Ru(dmbd)(CO)3 adsorbed on Ru(0001) precovered with 7.5 H per nm², 1.59 nm² cell, dmbd: 2,3-dimethylbutadiene; rev-vdW-DF2 (remark: a ligand is bound by another atom than usual); shortest Ru_ads–Ru_surf distance: 2.62 Å; shortest interfacial C–Ru bond, adsorbate C to surface Ru: 2.03 Å; shortest interfacial O–Ru bond, adsorbate O to surface Ru: 2.35 Å; longest Ru-C bond length in the adsorbate: 2.33 Å; d_max(C-C) within the adsorbate: 1.51 Å; Ru–O bond length in the adsorbate: 2.30 Å